H3SiNMe2 on the clean TiC(100) surface, molecularly adsorbed at 0.82 per nm²
functional: r²SCAN+rVV10
remark: at best metastable, as a reacted form is lower in r2SCAN+rVV10
net Bader charge of the adsorbate: 0.10 e
work function shift upon adsorption: -0.18 eV

non-defective Hf-O bond near the HfO₂-on-Si(001) interface, 1.7 Å into the amorphous HfO2 from interface 1, the upper (001) face of Si against HfO2, total charge 0, reaction: among the atoms of Hf-O + HF, a step that breaks Si-O, O-Hf, O-H and Hf-F and forms Si-F, O-H and O-Hf
functional: HISS
remark: one path at one site in one model; a more direct path may be much lower; not checked against measurements
ETS − E(site⁰) − E(HF, gas): 1.87 eV